DFT results

formula; symmetry; functional; computed bandgap [eV]
AlAs2In5Sb4; No. 156; WC; 0.0
Mg2CdSe3; Cc; PBEsol+D3; 1.7